DFT results

Q: What does r²SCAN give for the scandium gallium oxide ScGaO$_{3}$ in Cm?
A: The average Ga-site bond length (first coordination sphere) is 1.963 angstrom.

Q: What does PBEsol give for Ga$_{7}$N$_{2}$P$_{3}$As$_{2}$ in Cm?
A: The average Ga-site bond length (first coordination sphere) is 2.243 angstrom.

Q: What does PBE+D3(BJ) give for GaB$_{5}$N$_{3}$Sb$_{3}$ in C2?
A: The average Ga-site bond length (first coordination sphere) is 2.018 angstrom.

Task: estimate the r²SCAN result for YScGa2N4 in Cm.
Answer: average Ga-site bond length (first coordination sphere) 2.195 angstrom

Task: estimate the r²SCAN result for Ga$_{4}$AsN$_{3}$ in Cm.
Answer: average Ga-site bond length (first coordination sphere) 2.048 angstrom

Task: estimate the r2SCAN+D3(BJ) result for Ga$_{4}$SeTe$_{5}$ in Cm (under 4 GPa pressure) (remark: doubtful: the result may have an error that comes from the set-up or the analysis).
Answer: average Ga-site bond length (first coordination sphere) 2.847 angstrom